Simulation summary

We ran r²SCAN+rVV10 on La₂IrTe (R3m) and found that its number of electrons in occupied 5s states per Te atom is 1.7, its centre of gravity of the occupied Te 5s states with respect to the Fermi energy is -11.17 eV, its number of electrons in occupied 5p states per Te atom is 4.5 and its centre of gravity of the occupied Te 5p states with respect to the Fermi energy is -2.80 eV. When CrMnRu₄ (Amm2) is calculated with r²SCAN, the average Bader volume of Cr is 10.0 Å3, the average Bader volume of Mn is 10.3 Å3 and the average Bader volume of Ru is 15.0 Å3.